DFT results

With r2SCAN, we obtain for Hf4Pd3Pt in Pm a D(EF) of 0.66 per eV per atom.
Calculations on SrRu2Zn2B in P4/mmm with r2SCAN yield a D(EF) of 0.63 per eV per atom.
With r2SCAN, we obtain for Ca3HfPd4 in P4/mmm a D(EF) of 0.44 per eV per atom.
With r2SCAN, we obtain for Sc3Hf2ZrN6 in C2/m a D(EF) of 0.23 per eV per atom.
With r2SCAN, we obtain for Au4InSn2Bi in I4/mmm a D(EF) of 0.38 per eV per atom.
Calculations on Ti2Ir3In in P4/mmm with r2SCAN yield a D(EF) of 0.51 per eV per atom.
With r2SCAN, we obtain for Ba2In4Ga3Al in P-4m2 a D(EF) of 0.23 per eV per atom.
Calculations on CoNi9Zn2 in P4/mmm with r2SCAN yield a D(EF) of 0.62 per eV per atom.
With r2SCAN, we obtain for FeCo in Imma a D(EF) of 0.46 per eV per atom.
With r²SCAN+rVV10, we obtain for CaLa2Te3 in P-3m1 a D(EF) of 0.47 per eV per atom.
Calculations on Mg2Ni3Si Laves phase with r2SCAN yield a D(EF) of 0.37 per eV per atom.
With r2SCAN, we obtain for CoPt9Ga2 in P4/mmm a D(EF) of 0.71 per eV per atom.
With r2SCAN, we obtain for CaIr2Ga3 in Cmcm a D(EF) of 0.42 per eV per atom.
Calculations on LaHf4N6 in Cmcm with r2SCAN yield a D(EF) of 0.10 per eV per atom.
Calculations on Zr2Ti3S2 in C2/m with r2SCAN yield a D(EF) of 0.55 per eV per atom.
Calculations on Pd8Au2B in Imm2 with r2SCAN yield a D(EF) of 0.67 per eV per atom.
Calculations on Sc2ZrNiAg2Al3 in Amm2 with r2SCAN yield a D(EF) of 0.58 per eV per atom.
Calculations on Y2InGa9 in P4/mmm with r2SCAN yield a D(EF) of 0.43 per eV per atom.
Calculations on W2Co3Ir3 in Pm with r2SCAN yield a D(EF) of 0.49 per eV per atom.
With r2SCAN, we obtain for YZr2Ti2 in P4/mbm a D(EF) of 1.02 per eV per atom.
Calculations on Sr2Pt6BP in R-3m with r2SCAN yield a D(EF) of 0.32 per eV per atom.
Calculations on Y2CuGa3 in Pmm2 with r2SCAN yield a D(EF) of 0.51 per eV per atom.
Calculations on BaLaMg4Pt2 in Amm2 with r2SCAN yield a D(EF) of 0.57 per eV per atom.
With r2SCAN, we obtain for Ca12PtZn6 in Im-3 a D(EF) of 0.85 per eV per atom.
Calculations on Sc3Ta3Ru10B4 in Amm2 with r2SCAN yield a D(EF) of 0.61 per eV per atom.
Calculations on CaAl2 in Imma with r2SCAN yield a D(EF) of 0.31 per eV per atom.
Calculations on Y8GaAl2 in C2/m with r2SCAN yield a D(EF) of 0.82 per eV per atom.
With r2SCAN, we obtain for CeTcIrSi2 in I-4m2 a D(EF) of 0.74 per eV per atom.
With r2SCAN, we obtain for Nb2RhAu2 in Immm a D(EF) of 0.62 per eV per atom.
Calculations on CeMgSi2 in I41/amd with r2SCAN yield a D(EF) of 0.42 per eV per atom.
With r2SCAN, we obtain for TaFeRhZn in F-43m a D(EF) of 0.61 per eV per atom.
With r2SCAN, we obtain for Zr6AgAu in I4/mmm a D(EF) of 0.64 per eV per atom.